{"compound": "C10H12N2OS2", "space_group": "P-1", "method": "r2SCAN+rVV10 shifted to the HSE06 gap", "principal refractive index at 589 nm (42° from a)": 1.60, "refractive index at 589 nm for light polarized nearly perpendicular to the ab plane": 1.97, "n (λ = 589 nm, E at 41° to b)": 2.63}